Computed values

Calculations on a Zn atom (bonded to 4 O at 1.93 to 2.00 Å) in reduced-density amorphous InGaZnO4 (ρ = 5.53 g cm⁻³) (melt-quench model no. 5, without defects) with DFT-r2SCAN (remark: such values missed their lab check; a learned potential made the glass) yield a ⁶⁷Zn quadrupolar coupling constant C_Q of 20.7 MHz and a quadrupole asymmetry parameter η of 0.51.

Calculations on a Zn atom (bonded to 3 O; to 4 O without the defect; 1.72 Å from the defect) at an O vacancy (charge 0; the missing O was bonded to 1 In and 3 Zn; nearest metals Zn at 1.5 Å, Zn at 1.7 Å, In at 1.9 Å, Zn at 2.5 Å and Zn at 3.6 Å) in amorphous In-Ga-Zn oxide (In:Ga:Zn = 1:1:4) with LAK on r2SCAN geometries (remark: such values missed their lab check; a learned potential made the glass) yield a ⁶⁷Zn quadrupolar coupling constant C_Q of 14.4 MHz.

With HSE06 on r2SCAN geometries, we obtain for a Zn atom (bonded to 4 O; 3.12 Å from the defect) at interstitial H (charge -1; as a hydroxyl; nearest metals Zn at 2.5 Å, Ga at 2.5 Å, In at 2.6 Å, Zn at 2.6 Å and Zn at 2.9 Å) in amorphous multicomponent oxide with In, Ga and Zn cations in a mole ratio of 1:3:6 (remark: such values missed their lab check; a learned potential made the glass; metals trap two of the electrons, and in HSE06 such forms are almost never as stable as charge +1; includes a lasting rearrangement of the glass) a ⁶⁷Zn quadrupolar coupling constant C_Q of -26.7 MHz.

Calculations on a Zn atom (bonded to 4 O at 1.89 to 2.13 Å) in amorphous In-Ga-Zn oxide (In:Ga:Zn = 2:1:1) (defect-free, quenched sample 5) with LAK on r2SCAN geometries (remark: such values missed their lab check; a learned potential made the glass) yield a ⁶⁷Zn quadrupolar coupling constant C_Q of -26.0 MHz.

With DFT-r2SCAN, we obtain for a Zn atom (bonded to 3 O and 1 H; to 3 O without the defect; 2.11 Å from the defect) at an O vacancy holding two H (charge 0; as two H on metals; the missing O was bonded to 4 Zn; nearest metals Zn at 1.7 Å, Zn at 1.8 Å, Zn at 2.8 Å, Zn at 2.9 Å and Zn at 3.7 Å) in amorphous oxide of Ga and Zn in the atomic ratio 1:5 (remark: such values missed their lab check; a learned potential made the glass) a ⁶⁷Zn quadrupolar coupling constant C_Q of 44.8 MHz and a quadrupole asymmetry parameter η of 0.38.

Calculations on a Zn atom (neighbours O at 1.84, 1.87 and 1.92 Å; nearest metal Zn at 2.89 Å; 2.66 Å from the defect) at an O vacancy (charge +2; the missing O was bonded to 3 In and 2 Zn; nearest metals In at 2.5 Å, In at 2.5 Å, Zn at 2.5 Å, In at 2.6 Å and Zn at 2.7 Å) in amorphous oxide of In and Zn in the atomic ratio 1:5 with HSE06 on r2SCAN geometries (remark: such values missed their lab check; a learned potential made the glass) yield a ⁶⁷Zn quadrupolar coupling constant C_Q of 59.4 MHz and a quadrupole asymmetry parameter η of 0.36.

Calculations on a Zn atom (bonded to 4 O; 2.62 Å from the defect) at interstitial H (charge -1; as H on metal; nearest metals Ga at 1.5 Å, Zn at 2.6 Å, Ga at 3.0 Å, Ga at 3.0 Å and Ga at 3.1 Å) in amorphous multicomponent oxide with In, Ga and Zn cations in a mole ratio of 1:3:2 with HSE06 on r2SCAN geometries (remark: such values missed their lab check; a learned potential made the glass; usually not the lowest form at this charge) yield a ⁶⁷Zn quadrupolar coupling constant C_Q of 15.6 MHz.

Calculations on a Zn atom (bonded to 4 O; 2.48 Å from the defect) at interstitial H (charge +1; as a hydroxyl; nearest metals Zn at 2.5 Å, In at 2.5 Å, Ga at 2.6 Å, Zn at 2.7 Å and Zn at 3.0 Å) in amorphous multicomponent oxide with In, Ga and Zn cations in a mole ratio of 5:1:6 with DFT-r2SCAN (remark: such values missed their lab check; a learned potential made the glass; includes a lasting rearrangement of the glass) yield a ⁶⁷Zn quadrupolar coupling constant C_Q of 24.3 MHz and a quadrupole asymmetry parameter η of 0.44.

Calculations on a Zn atom (bonded to 4 O at 1.94 to 2.04 Å) in amorphous multicomponent oxide with In, Ga and Zn cations in a mole ratio of 2:1:2 (melt-quench model no. 4, without defects) with LAK on r2SCAN geometries (remark: such values missed their lab check; a learned potential made the glass) yield a ⁶⁷Zn quadrupolar coupling constant C_Q of -16.5 MHz.

Calculations on a Zn atom (bonded to 4 O; 3.92 Å from the defect) at an O vacancy holding one H (charge -1; as H on metal; the missing O was bonded to 1 In, 2 Ga and 1 Zn; nearest metals Zn at 1.5 Å, Ga at 1.8 Å, Ga at 2.1 Å, Zn at 2.6 Å and In at 3.6 Å) in amorphous multicomponent oxide with In, Ga and Zn cations in a mole ratio of 2:3:1 with DFT-r2SCAN (remark: such values missed their lab check; a learned potential made the glass; metals trap two of the electrons, and in HSE06 such forms are almost never as stable as charge +1) yield a ⁶⁷Zn quadrupolar coupling constant C_Q of 17.8 MHz and a quadrupole asymmetry parameter η of 0.73.

Calculations on a Zn atom (bonded to 4 O; 2.52 Å from the defect) at interstitial H (charge -1; as a hydroxyl; nearest metals Zn at 2.5 Å, In at 2.6 Å, In at 2.7 Å, Zn at 2.8 Å and In at 2.8 Å) in amorphous oxide of In and Zn in the atomic ratio 1:1 with DFT-r2SCAN (remark: such values missed their lab check; a learned potential made the glass; it may ionize in a larger cell; metals trap two of the electrons, and in HSE06 such forms are almost never as stable as charge +1; includes a lasting rearrangement of the glass) yield a ⁶⁷Zn quadrupolar coupling constant C_Q of -22.2 MHz and a quadrupole asymmetry parameter η of 0.65.

Calculations on a Zn atom (bonded to 4 O; 3.13 Å from the defect) at an O vacancy (charge 0; the missing O was bonded to 2 In and 2 Zn; nearest metals In at 1.7 Å, Zn at 2.3 Å, In at 2.5 Å, Zn at 2.6 Å and Zn at 3.1 Å) in amorphous oxide of In and Zn in the atomic ratio 1:3 with HSE06 on r2SCAN geometries (remark: such values missed their lab check; a learned potential made the glass; it may ionize in a larger cell; includes a lasting rearrangement of the glass) yield a ⁶⁷Zn quadrupolar coupling constant C_Q of 23.2 MHz.